DFT results

According to RPBE, three-coordinated Si defect (2 × Si, 1 × O neighbors) near the interface of Si(001) with HfSiO4 (0.7 Å into the Si from interface 1, the upper (001) face of Si against HfSiO4, total charge 0, reaction: Si-H + H′2 → Si-H′ + HH′) (remark: one path at one site in one model; the products have a lower arrangement; the same calculation in HSE06 missed its lab check) has a final-state energy minus the summed energies of the separate neutral passivated site and gas-phase H2 molecule of 0.73 eV. At the r2SCAN+rVV10 level, a dangling bond on an O atom bonded to two Al, near the interface between amorphous Al2O3 and 1L MoS2 (1.7 Å into the amorphous Al2O3 from interface 1, total charge 0, reaction: O-H + H′2 → O-H′ + HH′) (remark: one path at one site in one model; an end point may not be fully relaxed; not checked against measurements) shows a final-state energy minus the summed energies of the separate neutral passivated site and gas-phase H2 molecule of -0.01 eV. At the HISS level, an O dangling bond (backed by three Hf) near the interface of amorphous HfO2 on monolayer WS2 (1.8 Å into the amorphous HfO2 from interface 1, total charge 0, reaction: O-H + H′2 → O-H′ + HH′) (remark: one path at one site in one model; an end point may not be fully relaxed; not checked against measurements) shows a final-state energy minus the summed energies of the separate neutral passivated site and gas-phase H2 molecule of 0.13 eV.